Q: What does rev-vdW-DF2 on r2SCAN+rVV10 geometries give for a single selenium atom on a suspended graphene membrane with one six-membered ring removed and the 6 pore-rim atoms replaced by oxygen (remark: r2SCAN+rVV10 missed the one such barrier measured; the atom probably desorbs more easily than it passes; assumes that the spin changes freely; partly strain, at r2SCAN+rVV10's lattice constant)?
A: The ΔE‡ for passage through the sheet (from the landing site) is 1.50 eV.

Task: estimate the ωB97M-V/SMD//B3LYP-D4 result for the Si-N cleavage reaction in the SiN_x wet etch by aqueous H3PO4 (model cluster Si(NH2)2(OH)-NHSiH3) (6 further explicit waters, etchant at 1 mol/L, associative path) (remark: this method missed its lab check).
Answer: reactant complex (RC) electronic energy relative to infinitely separated reactants -83.5 kJ mol⁻¹, electronic energy of TS1 (Si–O bond formation) relative to the isolated reactants -70.1 kJ mol⁻¹, E_el(INT1, adduct) − E_el(separated reactants) -109.3 kJ mol⁻¹, electronic energy of the second transition state (2 hydrogen transfers) with respect to the isolated reactants -90.5 kJ mol⁻¹, electronic energy of the second intermediate (adduct) relative to the isolated reactants -153.7 kJ mol⁻¹ and electronic energy change from the separated reactants to the third transition state, in which a new Si–O bond is formed -103.6 kJ mol⁻¹

Task: estimate the optB88-vdW//rev-vdW-DF2 result for the reaction Al(MeCp)I2* → Al(MeCp)I* + I* on Al-terminated D023-ZrAl3(110) (remark: this method puts whole depositions too far uphill).
Answer: reaction energy for separately adsorbed reactants and products -0.28 eV

Q: What does LAK on r2SCAN geometries give for a Ga atom (bonded to 4 O at 1.82 to 1.96 Å) in a-InGaO (In:Ga = 1:5) (defect-free, quenched sample 6) (remark: such values missed their lab check; a learned potential made the glass)?
A: The C_Q (e²qQ/h) of ⁷¹Ga is -19.3 MHz.

Task: estimate the LDA on rescaled PBEsol geometries result for a (30-34)-oriented surface of Co (cobalt metal) (space group P6_3/mmc, no. 194) (unreconstructed, terrace ending in a close pair of planes, vicinal to (10-11), second lowest-energy edge termination in PBEsol, whose least coordinated atom is Co with 7 neighbours) (remark: not checked against measurements).
Answer: surface energy 3.22 J/m²
In experiments on Co (phase not stated), the mean surface energy is 1.95 J/m² (at melting point).

Task: estimate the BEEF-vdW on rev-vdW-DF2 geometries result for an ordered monolayer of the phosphonic acid C11H25O3P (R-PO(OH)2 → RPO3H* + H*, R = undecyl, H* on a surface anion) on bare GaN(10-10) (3.04 molecules per nm², 1 per cell) (remark: this kind of calculation missed its lab check; such changes were mostly too negative; protons moved, so the layer isn't quite the equation's product).
Answer: coating-induced work function change Δφ from the vacuum level shift under flat-band conditions 0.61 eV

Task: estimate the r2SCAN ΔSCF on r2SCAN+rVV10 geometries result for an O atom (bonded to H and C, and to Ti of the surface) of intact adsorbed EtOH on hydroxyl-covered anatase TiO2(001) with a terminal OH density of 4.7 × 10¹⁴ cm⁻² (coverage 0.78 per nm²) (remark: the real surface's full reconstruction is left out).
Answer: O 1s core ionization energy (relative to the vacuum level of the surface with no adsorbate, calibrated using one experimental peak) 539.21 eV, O 1s CLS relative to the substrate component 3.56 eV, initial-state contribution to the substrate-referenced oxygen 1s binding-energy shift 1.50 eV and final-state relaxation term in BE(O 1s) − BE(substrate O 1s) 2.06 eV

Q: What does harmonic transition-state theory on rev-vdW-DF2 give for the reaction Ir(EtCp)(chd)* → Ir(chd)* + (EtCp)* on Ir(111) precovered with 7.4 O per nm² (1.61 nm² cell, chd: 1,3-cyclohexadiene) (remark: this method missed its lab check on clean surfaces' barriers; includes a transfer of charge that depends on the cell, and is probably overstated; an adsorbed state may be short-lived; only an estimate, as no saddle converged; may be too fast, as any rise to the separated fragments isn't counted)?
A: The log10(k_f/s⁻¹) at 200 °C is 3.9, the log10(k_f/s⁻¹) at 300 °C is 5.2 and the log10(k_f/s⁻¹) at 400 °C is 6.1.